Simulation summary

crystal; space group; case; functional; theoretical band gap [eV]
CdHg5Se2Te4; Cm; at 2 GPa; HISS; 0.40
K2PtP2; Cmcm; -; B1WC; 1.66